Computed values

crystal; space group; system; theory; minimum distance between the two nickel atoms [Å]
NiPt7; P4/mmm; far pair; r²SCAN; 3.884